Computed values

According to GGA-PBEsol, the (110) surface of CaCuAs [I41md] (5.8 Å film) has an electron affinity of 3.40 eV.
At the r²SCAN level, cubic NbCr3C4 [Pm-3m, cubic] shows a density of states within about 0.4 eV of the Fermi level of 0.496 states/eV per atom, a spin polarisation near the Fermi level of 78.62 % and a largest spin moment on one atom of 2.197 μB.
According to GGA-PBEsol, rubidium on the potassium site in KH<sub>3</sub>O<sub>2</sub> [P2<sub>1</sub>/c] (1 of 8 replaced) (remark: doubtful: the cell isn't fully relaxed) has a substitution energy of 0.10 eV.
At the PBEsol+SOC level, NaGdSe2 [R-3m] shows a largest spin moment on one atom of 6.731 μB and a largest orbital moment on one atom, in size of 0.044 μB.
At the SevenNet-0 (machine-learned potential) level, the neutral Ta self-interstitial (Ta(i)) in orthorhombic Ta2NbMoSe8 [Imm2, orthorhombic] (24-atom cell, from the pure elements) (remark: doubtful: it includes the strain energy of another functional's geometry) shows a formation energy of 0.21 eV.
According to PET-OMat-S (machine-learned potential), rhombohedral ScVO3 [R-3, rhombohedral] has a volume of 11.3 Å³ per atom.
At the r²SCAN level, a (001)-oriented surface of orthorhombic AgCu3 [Imma, orthorhombic] (22.1 Å film) shows a mean distance to the nearest neighbour of 2.539 Å, a distance between the film's outermost nuclei of 20.41 Å and a shortest distance between two atoms of 2.461 Å.
According to GGA-PBEsol, a (101)-oriented surface of tetragonal Ca2LaAu2 [P4/mbm, tetragonal] (7.6 Å film) has a work function of 2.95 eV.
At the optPBE-vdW level, a neutral Sb-on-In antisite defect (Sb(In)) (site 1 of 3) in monoclinic In5As2Sb3 [C2/m, monoclinic] (30-atom cell) shows a density of states within about 0.4 eV of the Fermi level of 0.505 states/eV per atom.
At the SCAN+rVV10 level, tetragonal Na2BaSiSe4 [I-42m, tetragonal] shows a theoretical band gap of 2.66 eV.
According to optB88-vdW, tetragonal Ag5InSn [P4/mmm, tetragonal] has a density of states within about 0.4 eV of the Fermi level of 0.366 states/eV per atom.
According to GGA-PBEsol, rhombohedral Pd4SeS7 [R3, rhombohedral] has a formation energy of -0.29 eV per atom.
At the HSE06 level, a (100)-oriented surface of tetragonal YScSb [P4/nmm, tetragonal] (6.4 Å film) (remark: doubtful: it includes the strain energy of another functional's geometry) shows a surface energy of 1.22 J/m².
According to LDA, a (110) film of WIr (about 8 Å thick) has a density of states within about 0.2 eV of the Fermi level of 0.873 states/eV per atom.
At the HSE06 level, tetragonal Hf4Ru5Sn [P4/mmm, tetragonal] shows a density of states within about 0.2 eV of the Fermi level of 0.120 states/eV per atom.
At the optB88-vdW level, a (110)-oriented surface of tetragonal HfTi4C5 [I4/mmm, tetragonal] (4.4 Å film) (remark: doubtful: it includes the strain energy of another functional's geometry) shows a surface energy of 2.01 J/m².
According to BEEF-vdW, monoclinic LaGaSbBi [P21, monoclinic] has a theoretical gap between filled and empty levels of 0.000 eV.
At the rev-vdW-DF2 level, a (110)-oriented surface of tetragonal AgBSe2 [I-42d, tetragonal] (10.0 Å film) shows an electron affinity of 3.90 eV.
At the HSE06 level, orthorhombic Y5Ge3 [Fmmm, orthorhombic] shows a density of states within about 0.4 eV of the Fermi level of 0.723 states/eV per atom.
At the HSE06 level, ZrSi2 [P21/m] shows a density of states within about 0.4 eV of the Fermi level of 0.234 states/eV per atom.
At the r2SCAN+rVV10 level, the (100) surface of Ca6ZnAl [I4/mmm] (7.9 Å film) (remark: doubtful: it includes the strain energy of another functional's geometry) shows a surface energy of 0.67 J/m².
According to GGA-PBEsol, a neutral Sc vacancy in ScTiIr [P31m] (27-atom cell) has a density of states within about 0.4 eV of the Fermi level of 1.078 states/eV per atom.
At the HSE12s level, Sr6SeTe5 [C2/m] shows a theoretical band gap of 2.49 eV.
According to HSE06, a substitutional Zr impurity at the La site (Zr(La)) in orthorhombic KLaTi2O6 [Imm2, orthorhombic] (1 in 4) (remark: doubtful) has a net spin moment of the cell of 0.000 μB and a largest spin moment on one atom of 0.000 μB.